cubic Cs₂NaScH₆ (cesium sodium scandium hydride) (Fm3̄m) was studied in HSE06 hybrid DFT (remark: doubtful: it includes the strain energy of another functional's geometry), where its ΔH_f equals -0.3 eV per atom.
Within DFT (PBEsol), rhombohedral La-Ag-Zn compound LaAgZn₂ (R3m) is found to have a DOS within ~0.2 eV of E_F of 0.826 states/eV per atom, a ⟨v_F⟩ of 3.590 10⁵ m/s, a polycrystalline shear modulus in the Voigt-Reuss-Hill approximation of 20.33 GPa, a VRH-averaged elastic modulus E of 55.45 GPa, a stiffness matrix element C11 of 115.0 GPa and a stiffness matrix element C12 of 53.10 GPa.